| formula | space group | theory | result |
|---|---|---|---|
| Ba6Bi2ON | Fm-3m | r2SCAN+rVV10 | single-crystal elastic constant C11 77.5 GPa; single-crystal elastic constant C12 24.7 GPa; single-crystal elastic constant C44 25.2 GPa |
| SrZn2InGe | I4mm | r²SCAN | single-crystal elastic constant C11 95.9 GPa; single-crystal elastic constant C12 33.1 GPa; single-crystal elastic constant C13 33.4 GPa; single-crystal elastic constant C33 109 GPa; single-crystal elastic constant C44 32.2 GPa; single-crystal elastic constant C66 31.0 GPa |
| PdCrTe4 | C2/m | r2SCAN+rVV10 | single-crystal elastic constant C46 -8.1 GPa |
| Rb2AgPS4 | P-1 | r2SCAN+rVV10 | single-crystal elastic constant C11 46.5 GPa; single-crystal elastic constant C12 15.6 GPa; single-crystal elastic constant C13 12.7 GPa; single-crystal elastic constant C22 42.4 GPa; single-crystal elastic constant C23 12.9 GPa; single-crystal elastic constant C33 37.5 GPa |
| BaNb5O8 | P4/m | r²SCAN | single-crystal elastic constant C11 285 GPa; single-crystal elastic constant C12 148 GPa; single-crystal elastic constant C13 78.1 GPa; single-crystal elastic constant C33 525 GPa; single-crystal elastic constant C44 84.1 GPa; single-crystal elastic constant C66 66.6 GPa |
| Rh5PtAl6 | Cmmm | r²SCAN | single-crystal elastic constant C11 343 GPa; single-crystal elastic constant C12 128 GPa; single-crystal elastic constant C13 182 GPa; single-crystal elastic constant C22 341 GPa; single-crystal elastic constant C23 183 GPa; single-crystal elastic constant C33 245 GPa |
| Sr3Ni2Sb4 | C2/m | r2SCAN+rVV10 | single-crystal elastic constant C11 73.3 GPa; single-crystal elastic constant C12 38.8 GPa; single-crystal elastic constant C13 32.0 GPa; single-crystal elastic constant C22 123 GPa; single-crystal elastic constant C23 43.6 GPa; single-crystal elastic constant C33 79.8 GPa |
| C12H14CoN4O5Se2 | P-1 | r2SCAN+rVV10 | single-crystal elastic constant C24 -4.5 GPa; single-crystal elastic constant C25 -1.1 GPa; single-crystal elastic constant C26 1.7 GPa; single-crystal elastic constant C34 1.8 GPa; single-crystal elastic constant C35 -9.3 GPa; single-crystal elastic constant C36 -0.3 GPa |